Simulation summary

B-niobium pentoxide (111) by r2SCAN+rVV10 -> γ_surf 1.0 J m⁻²
K2Mo3Te4 (110) [No. 221] by r2SCAN meta-GGA -> γ_surf 0.2 J m⁻²
CuAl (221) [No. 221] by r2SCAN meta-GGA -> γ_surf 1.0 J m⁻²
Zn23SnTe24 (001) [No. 115] by r2SCAN+rVV10 -> γ_surf 0.6 J m⁻²